compound, space group, functional, remark, formation energy [eV atom⁻¹], lab value
Sc3FeGa3Sn2, No. 189, BEEF-vdW, doubtful: it includes the strain energy of another functional's geometry, -0.43, -
BeNaAgSnSe4, No. 82, PET-OMAD-S (machine-learned potential), -, -0.49, -
Mn4CuAl5, No. 123, MACE-MPA-0 (machine-learned potential), -, -0.28, -
NbSnS4, No. 12, r2SCAN+D3(BJ), -, -0.84, -
PdNi2Al3, No. 123, r2SCAN+rVV10, -, -0.73, -
Co6Pd, R-3m, r2SCAN meta-GGA, -, 0.04, -
Ba6ZrO8, Fm-3m, DFT-LDA, doubtful: it includes the strain energy of another functional's geometry, -3.03, -
HfFe2Al, No. 123, SevenNet-0 (machine-learned potential), -, -0.34, -
Ca4La, R-3m, DFT (PBEsol), -, 0.04, -
GeP, R-3m, MS1, doubtful: it includes the strain energy of another functional's geometry, 0.00, GeP (C2/m): formation enthalpy = -21 kJ/mol (298.15 K)
ZrFeNi3Pd, No. 160, r2SCAN-L, doubtful: it includes the strain energy of another functional's geometry, -0.24, -
Sc4Cr2MnReC2Si4, No. 1, SevenNet-l3i5 (machine-learned potential), -, -0.62, -
AcHO2, No. 11, SevenNet-0 (machine-learned potential), -, -2.56, -
InGaTe5, No. 36, PET-OMAD-S+D3(BJ) (machine-learned potential), -, -0.17, -
SrZn3Ga9, No. 12, DFT (PBEsol), -, -0.11, -
β-BiFeO3, -, r2SCAN meta-GGA, not the ground state, -1.40, -
W2P3, C2/m, vdW-DF, doubtful: it includes the strain energy of another functional's geometry, -0.28, -
Ir5Co9, No. 156, AM05, doubtful: it includes the strain energy of another functional's geometry, 0.06, -
In3PSb2, Cm, MACE-MPA-0 (machine-learned potential), -, -0.13, -
HfZr3Ir4Ni4, No. 8, r2SCAN+rVV10, -, -0.66, -
ZrPt4Hg2Au2, No. 44, WC, doubtful: it includes the strain energy of another functional's geometry, -0.29, -
CdHg2SeTe2, Imm2, r2SCAN meta-GGA, -, -0.35, -
PbSnSSe, No. 160, MS1, doubtful: it includes the strain energy of another functional's geometry, -0.41, -
BiSb3S6, No. 11, r2SCAN+SOC, doubtful: it includes the strain energy of another functional's geometry, -0.29, -
La3CuSiS7, No. 173, SevenNet-l3i5 (machine-learned potential), -, -1.66, -
YAlSi, No. 109, SOGGA, doubtful: it includes the strain energy of another functional's geometry, -0.66, -
MgYScPd3, No. 139, HSE06 hybrid DFT, -, -0.96, -
Ga4N3As, Cm, r2SCAN meta-GGA, -, -0.28, -
MgCdZnO3, No. 10, LAK, doubtful: it includes the strain energy of another functional's geometry, -1.89, -
Hf4C2SbAs, No. 187, r2SCAN+D3(BJ)-ATM, doubtful: it includes the strain energy of another functional's geometry, -1.02, -
Ta5Pt3, Cmmm, LAK, doubtful: it includes the strain energy of another functional's geometry, -0.47, -
FrAuSe, No. 63, PET-MAD-S 1.6 (machine-learned potential), doubtful: it relaxed to a cell whose proportions differ from the given one's by over 8%, -0.84, -